First-principles data

With DFT-LDA, we obtain for Ta2O5 (Cmmm) a ΔE relative to Pbam of -133.2 meV atom⁻¹.